Calculated properties

Q: What does DFT (PBEsol) give for tetragonal Al7CuRu8 (I4/mmm, #139)?
A: The mean density of states in a window of roughly ±0.4 eV centred on E_F is 0.810 states/eV per atom.

Task: estimate the DFT (r2SCAN) result for monoclinic C6Nb3Ta2V (C2/m, #12).
Answer: mean density of states in a window of roughly ±0.4 eV centred on E_F 0.358 states/eV per atom

Q: What does DFT (PBE) give for a Cu dopant on a Ge site (CuGe) in tetragonal GeMoSi (I4mm, #107) (x_Cu = 11.1%)?
A: The mean density of states in a window of roughly ±0.4 eV centred on E_F is 0.324 states/eV per atom.

Q: What does optB88-vdW give for a neutral S-on-Mo antisite (site 2 of 2) in SnMo3S8 (P-6m2) (36-atom cell)?
A: The mean density of states in a window of roughly ±0.4 eV centred on E_F is 0.164 states/eV per atom.

Task: estimate the WC result for HfSeTe (P-6m2) (under -0.5% of biaxial strain in the (0001) plane).
Answer: mean density of states in a window of roughly ±0.4 eV centred on E_F 0.459 states/eV per atom

Q: What does DFT (PBEsol) give for a neutral vacancy on the O sublattice (VO) (next to 1 Hf and 1 Nb) in tetragonal Ba2HfNbO6 (P4/mmm, #123) (30-atom supercell)?
A: The mean density of states in a window of roughly ±0.4 eV centred on E_F is 0.263 states/eV per atom.

Task: estimate the WC result for tetragonal HfN7Ti6 (I4/mmm, #139).
Answer: mean density of states in a window of roughly ±0.4 eV centred on E_F 0.414 states/eV per atom

Q: What does DFT (PBE) give for monoclinic HfMo2S8Zr (Pm, #6) (remark: doubtful)?
A: The mean density of states in a window of roughly ±0.4 eV centred on E_F is 0.175 states/eV per atom.